DFT results

- Rb3K3Te4S2 [P-62m]: r²SCAN+rVV10 avg. Bader charge (Rb) 0.78 e, avg. Bader charge (K) 0.82 e, avg. Bader charge (Te) -0.78 e, avg. Bader charge (S) -0.82 e